First-principles data

r²SCAN run on La2IrPdAs2O2 in P-4m2, (001) surface, ending in La over 2 O and, on the other side, ending in As over IrPd finished: average surface formation energy = 0.99 J/m2, half the trace of the mean surface stress tensor (tensile positive) = 0.3 N/m
r²SCAN run on Ag2CuAsS4 in I-4, (101) surface, ending in half a plane of Ag over S and Cu and, on the other side, ending in half a plane of Ag over S finished: average surface formation energy = 0.30 J/m2, half the trace of the mean surface stress tensor (tensile positive) = -0.4 N/m
r²SCAN run on YRu3Si2 in P6/mmm, hexagonal, (11-21) slab, Ru termination above YRu2Si2 and, on the other side, YRu2Si2 termination above Ru finished: average surface formation energy = 1.91 J/m2, half the trace of the mean surface stress tensor (tensile positive) = 2.4 N/m
r²SCAN run on Sr2InTaO6 in C2/m, monoclinic, (11-1) slab, Sr1.5O1.5 (out of Sr2O2) termination above O and, on the other side, Sr0.5O0.5 (out of Sr2O2) termination above O finished: average surface formation energy = 1.29 J/m2, offset of occupied surface levels above the VB edge = 0.34 eV, depth of empty surface states below the conduction band minimum = 1.03 eV, half the trace of the mean surface stress tensor (tensile positive) = 1.1 N/m
r²SCAN run on Cu2In2SeS3 in C2, monoclinic, (20-1) slab, Cu termination above Se and, on the other side, S termination above In finished: average surface formation energy = 0.50 J/m2, half the trace of the mean surface stress tensor (tensile positive) = 0.1 N/m
r²SCAN+rVV10 run on C12H9I2N3Pb in Cc, monoclinic, (20-1) slab, H termination above H and C2HI and, on the other side, H termination above H and C2I finished: average surface formation energy = 0.15 J/m2, half the trace of the mean surface stress tensor (tensile positive) = 0.0 N/m
r²SCAN run on La2CP in P1, triclinic, (100) slab, P termination above La and La and, on the other side, La termination above La and CP finished: average surface formation energy = 0.90 J/m2, half the trace of the mean surface stress tensor (tensile positive) = 0.9 N/m
r²SCAN run on Cr7Al45 in C2/m, monoclinic, (001) slab, 3 Al termination above Cr and, on the other side, Al termination above 2 Al and 2 Al finished: average surface formation energy = 1.36 J/m2, half the trace of the mean surface stress tensor (tensile positive) = 1.6 N/m
r²SCAN run on SnNbSe2 in P63/mmc, hexagonal, (10-11) slab, Sn termination above Se and, on the other side, Se termination above Se and Nb finished: average surface formation energy = 0.84 J/m2, half the trace of the mean surface stress tensor (tensile positive) = -0.2 N/m
r²SCAN run on Ag2MgSnS4 in I-4, tetragonal, (112) slab, half a plane of S termination above 2 S and Ag2MgSn and, on the other side, half a plane of S termination above Ag2MgSn finished: average surface formation energy = 0.56 J/m2, offset of occupied surface levels above the VB edge = 0.50 eV, half the trace of the mean surface stress tensor (tensile positive) = 0.0 N/m
r²SCAN run on MgAlON in Pca21, (110) surface, ending in O over Mg and, on the other side, ending in AlN over MgO finished: average surface formation energy = 1.93 J/m2, offset of occupied surface levels above the VB edge = 0.34 eV, depth of empty surface states below the conduction band minimum = 0.63 eV, half the trace of the mean surface stress tensor (tensile positive) = -0.7 N/m
r²SCAN run on GaNb4S8 in F-43m, cubic, (111) slab, Nb termination above 3 S and, on the other side, Ga termination above S finished: average surface formation energy = 0.67 J/m2, half the trace of the mean surface stress tensor (tensile positive) = -0.1 N/m